According to r²SCAN, Ba3Cu2O6 in I4/mmm has an elongation ratio of the Wulff shape of 1, a flatness of the Wulff construction of 1.565, a surface area fraction of the dominant form on the equilibrium crystal shape of 40 %, an average surface energy of the equilibrium crystal shape of 0.58 J m⁻², a formation energy of a 5 nm nanoparticle of -1.810 eV per atom and a sphericity of the Wulff shape of 0.89.
According to HSE, BaCaS<sub>2</sub> in P4/mmm has a theoretical bandgap energy of 3.20 eV.
According to r2SCAN+rVV10, a (114)-oriented surface of Ag<sub>2</sub>CuSbSe<sub>4</sub> in I-42m has a surface energy per unit area of 0.44 J m⁻².
According to r²SCAN, Nb<sub>2</sub>Cu<sub>3</sub>Sb<sub>4</sub> in P6<sub>3</sub>/mmc has an incompressibility of 108 GPa.
At the r²SCAN level, La3ZnSi3 in Cmcm shows a ΔE<sub>f</sub> of -0.65 eV per atom.
According to r2SCAN+rVV10, LiMg<sub>2</sub>GaTe<sub>4</sub> in I-42m has a net magnetization of 0.00 μB/atom.
At the r²SCAN level, a (111)-oriented surface of Nb<sub>3</sub>Al<sub>3</sub>C in Fd-3m shows a *OH adsorption energy ΔE from r2SCAN of -1.87 eV, a meta-GGA (r2SCAN) adsorption energy for *Cl of -2.65 eV and an E<sub>ads</sub>(Cl) − E<sub>ads</sub>(OH) (r²SCAN) of -0.777 eV.
At the r²SCAN level, AlSiTe<sub>3</sub> in P-31m shows an elastic shear modulus of 14 GPa and an elastic modulus (E) of 34 GPa.
According to r²SCAN, Sc8C2N3 in C2/m has a ρ of 3.61 g/cm^3, an energy relative to competing phases of 23 meV/atom, a crystal binding energy relative to isolated atoms of 6.02 eV per atom and a density of states at the Fermi level of 0.31 per eV per atom.
At the r²SCAN level, a (110)-oriented surface of B2 PdAl shows a work function φ of 4.84 eV.
According to r2SCAN+rVV10, Cd(C<sub>6</sub>H<sub>4</sub>N<sub>5</sub>)<sub>2</sub>·2H<sub>2</sub>O in P2<sub>1</sub>/c has a ρ of 2.07 g/cm^3, an energy relative to competing phases of 224 meV/atom and a crystal binding energy relative to isolated atoms of 4.84 eV per atom.
According to r²SCAN, Li<sub>5</sub>Pd<sub>3</sub> in Cmmm has a ΔE<sub>f</sub> of -0.34 eV per atom.
According to GGA-PBEsol, a (11-21)-oriented surface of LaPd<sub>2</sub>Ga<sub>3</sub> in P6/mmm has a surface energy per unit area of 1.29 J m⁻².
At the the study of adsorption in HSE06 (starting from r2SCAN's structures) level, a (0001)-oriented surface of Nb<sub>3</sub>Ge<sub>2</sub> in P6<sub>3</sub>/mcm shows a HSE06-calculated hydrogen adsorption energy ΔE_H of -1.09 eV, a HSE06-calculated nitrogen adsorption energy ΔE_N of -2.02 eV and a hydrogen adsorption energy minus nitrogen adsorption energy with the HSE06 hybrid functional of 0.93 eV.
According to r²SCAN, CsNb<sub>6</sub>S<sub>8</sub> in P-3 has a ρ of 5.54 g/cm^3, an energy relative to competing phases of -58 meV/atom, a crystal binding energy relative to isolated atoms of 5.53 eV per atom and a density of states at the Fermi level of 0.14 per eV per atom.
According to HSE, CaPb<sub>7</sub>Ti<sub>8</sub>O<sub>24</sub> in Pm-3m has an atomic volume of 12.0 Å³/atom.